First-principles data

Within rev-vdW-DF2, the band of the rock of CH2 bonded to two C (mixed with the C-C stretch of CH2 bonded to two C; the 3rd highest in wavenumber of 5 such; one mode per cell) at the reacting site after the step O-H* + Ir(EtCp)(cod) → O-Ir(cod)* + EtCpH (cod = 1,5-cyclooctadiene) on hydroxylated (101) face of α-cristobalite SiO₂ with 4.9 OH nm⁻² present as single silanols (cell covering 1.6 square nanometres) (remark: such values missed their lab check in r2SCAN+rVV10; the product may have lower forms) is found to have a band position (harmonic approximation) of 796 cm^-1.